Calculated properties

H-decorated O vacancy near the interface of amorphous HfO2 on amorphous InGa3Zn2O8, 2.0 Å into the amorphous HfO2 from interface 1; DFT-HSE06 (remark: one site in one model; the passivant doesn't stay bonded at the defect; its depth differs with its charge); IAO charge of the H atom, charge state +3 0.40 e